DFT results

Formula  Space group  System  Method  Result
Nb₄Gd₉As  P6₃/mmc  -  PBE+U  atomic volume 27.8 Å^3/atom
Co₆WTa  P4/mmm  constrained to the TaWRu₆ lattice  GGA-PBEsol  D(E) averaged from about 0.2 eV below to about 0.2 eV above EF 0.846 states/eV per atom; spin polarization near EF -72.18 %; highest spin moment of any atom 0.726 Bohr magnetons